DFT results

formula & symmetry & method & remark & result \\
\hline
MoPd7 & P-6m2 & DFT-PBEsol & without LO-TO splitting & highest phonon wavenumber at q = 0 (without LO–TO splitting) 232 cm-1 \\
Br$_{2}$O$_{2}$Pb$_{3}$ & #12 & DFT-PBEsol & - & average O-site bond length (5 nearest neighbors) 2.509 Å \\